c-In₂O₃, yttrium substitutional on indium, indium site of C2 point symmetry, defect with charge +2 e / DFT-r2SCAN / on-site spring constant k_min of yttrium in the most compliant direction 15.7 eV/Å² / on-site IFC of Y (intermediate axis) 20.3 eV/Å² / on-site force constant of Y along the stiffest direction 24.4 eV/Å²
amorphous indium gallium oxide with an atomic In:Ga ratio of 1:5, O atom (bonded to 3 Ga; 3.66 Å from the defect) at interstitial H (charge -1; as a hydroxyl; nearest metals Ga at 2.3 Å, Ga at 2.5 Å, Ga at 2.6 Å, Ga at 2.7 Å and Ga at 2.9 Å) / DFT-r2SCAN (remark: such values missed their lab check; a learned potential made the glass; metals trap two of the electrons, and in HSE06 such forms are almost never as stable as charge +1; includes a lasting rearrangement of the glass) / nuclear quadrupole coupling constant C_Q of ¹⁷O 5.23 MHz / electric field gradient asymmetry parameter 0.23
hydroxyl-terminated α-Al₂O₃(0001) (bridging OH, 15.3 nm⁻²), ordered monolayer of the aminosilane C16H34F3NSi (O-H* + R-SiMe2(NMe2) → O-SiMe2R* + HNMe2, R = 12,12,12-trifluorododecyl) / BEEF-vdW on rev-vdW-DF2 geometries (remark: this kind of calculation missed its lab check) / most favourable monolayer density in terms of energy per molecule (of 2.04, 2.56 and 3.41) 2.04 molecules/nm²
amorphous 1:3:2 indium-gallium-zinc oxide, O atom (bonded to 2 In and 1 Ga; 3.54 Å from the defect) at interstitial H (charge +1; as a hydroxyl; nearest metals Ga at 2.4 Å, Ga at 2.5 Å, Ga at 2.5 Å, Zn at 2.6 Å and In at 3.1 Å) / DFT-r2SCAN (remark: such values missed their lab check; a learned potential made the glass) / nuclear quadrupole coupling constant C_Q of ¹⁷O 4.91 MHz / electric field gradient asymmetry parameter 0.48